Compound; Case; Theory; Remark; Segregation energy from a substitutional site in bulk TiSi2 (negative if bound) (mean per antisite atom) [eV]
Si substituting for Ti at the asymmetric 82° grain boundary (-1 3 -2)/(-1 0 1) in C54 TiSi2; lowest arrangement found, 2.48 antisite atoms per nm², with a the shortest axis and c the longest; RPBE; not checked against measurements; -2.00